Computed values

* Cd4 Ga1 In1 O6 [#10]: PBE density of states within about 0.4 eV of the Fermi level 0.173 states/eV per atom
* YFe2 [P63/mmc], +1.5% biaxial strain in the (0001) plane: PBEsol density of states within about 0.4 eV of the Fermi level 1.059 states/eV per atom, spin polarisation near the Fermi level -15.98 %, largest spin moment on one atom 1.774 μB, energy relative to the unstrained cell 3.865 meV/atom, mean in-plane stress, positive in tension 2.523 GPa [expt.: unstrained YFe2 (MgCu2 type, Fd-3m): ordered moment 1.77 μB (for Fe)]
* Al8 Ni4 Th1 [#139]: AM05 density of states within about 0.4 eV of the Fermi level 0.383 states/eV per atom
* Hf1 N3 Ta1 Ti1 [#164], (0001)-plane biaxial strain: +1.5%: r2SCAN density of states within about 0.4 eV of the Fermi level 0.374 states/eV per atom
* titanium(III) phosphate [#63]: PBE (remark: doubtful) density of states within about 0.4 eV of the Fermi level 0.284 states/eV per atom
* N6 Nb2 Ti3 Zr1 [#156], lattice parameters set to Hf3ZrNb2N6 values: PBEsol density of states within about 0.4 eV of the Fermi level 0.469 states/eV per atom
* C1 Ge5 [#189], under biaxial strain of +2% in the (0001) plane, other dimensions fixed: PBE density of states within about 0.4 eV of the Fermi level 0.101 states/eV per atom, energy relative to the unstrained cell 9.383 meV/atom, mean in-plane stress, positive in tension 3.856 GPa
* ordered W0.25Mo0.75 [#2]: PBEsol density of states within about 0.4 eV of the Fermi level 0.609 states/eV per atom, energy relative to the P2/m order -1.108 meV/atom